Calculated properties

formula, system, method, remark, result
F interstitial in low-density amorphous InGaZnO₄ (5.53 g/cm³), "fluoride when the charge is -1, with F bonds of 1.97 Å to Zn, 2.29 Å to In and 2.38 Å to a second Zn, Fermi level at the CB minimum, μ_F taken from ½F₂", r2SCAN meta-GGA, a learned potential made the glass; not checked against measurements; one site in one model, energy required to form the defect in charge state -1 -3.15 eV
Mo(CH3C(O)CHC(CH2)O) adsorbed on Mo(111), -, optB88-vdW//rev-vdW-DF2, the same calculation in rev-vdW-DF2 missed its lab check, "ΔE_form (ref. Mo(s), CH₄(g), H₂O(g), H₂(g)) 2.44 eV"
cyclo[CCHCHCHCH] adsorbed on Rh(111) precovered with 9.9 O per nm², slab area 1.01 × 10⁻¹⁴ cm² per cell, rev-vdW-DF2, "this method missed its lab check on clean surfaces; the layer rearranges into a higher form than its reference, and a lower one may exist; the search may have missed a lower arrangement of the layer", "E_f (vs. CH₄(g), H₂(g)) 6.20 eV; E_ads − E_ads(clean surface), positive if weaker 1.39 eV"
cyclo[C(CHCH3)CHCH(O)CHCH] adsorbed on Ru(10-11), -, RPBE//rev-vdW-DF2, the same calculation in rev-vdW-DF2 missed its lab check, "ΔEf (vs. CH₄(g), H₂O(g), H₂(g)) 8.08 eV"
SiBrCl₂(ads) on the mixed Mo–Si termination of tetragonal MoSi₂(110), -, rev-vdW-DF2, this method missed its lab check, "formation energy (gas-phase reference states: HCl, SiH₄, HBr, H₂) -4.24 eV"